Computed values

[DFT-LDA] zincblende SiC(110), d_slab = 13.9 Å, hydrogen termination (remark: doubtful: it includes the strain energy of another functional's geometry): surface formation energy with respect to the bulk and H2 molecules = -0.400 J/m²
[DFT (PBE)] SnGe (space group Imm2), (010) surface, 13.1 Å film, hydrogen-capped: surface formation energy with respect to the bulk and H2 molecules = 0.411 J/m²